Calculated properties

We ran LDA on KRb2BiF6 [R3] (remark: doubtful: the cell and its end members may not have kept one structure) and found that its energy relative to the composition-weighted average of Rb3BiF6 and K3BiF6 in their R3 forms is 3.062 meV per atom.